Simulation summary

r²SCAN+D3(BJ) gives a neutral S-site vacancy (site 1 of 3) in Hf2SnS6 (hafnium tin sulfide) in #164 (supercell size: 36 atoms, reference: pure elements) a ΔEf of 4.66 eV. GGA-PBE predicts that a neutral native Al interstitial in SrAl2Si2 (strontium aluminum silicide) in #164 (supercell size: 30 atoms, reference: pure elements) (remark: doubtful: it includes the strain energy of another functional's geometry) has a ΔEf of 1.25 eV. PET-OMat-S (machine-learned potential) predicts that the neutral H interstitial in GeSi2 in #44 (30-atom cell, Si-rich growth conditions) has a ΔEf of 1.27 eV. PBE+D3(BJ) predicts that neutral Sb on the Se site in SbTaS2Se2 in #187 (supercell size: 24 atoms, reference: pure elements) has a ΔEf of 1.08 eV.